Calculated properties

Li4YNiSi2 [R-3m] by GGA-PBE -> mass per unit volume 2.97 g cm⁻³, formation energy ΔEcp relative to the most competing phases 104 meV/atom, cohesive energy Ec 3.42 eV/atom, N(EF) 0.42 per eV per atom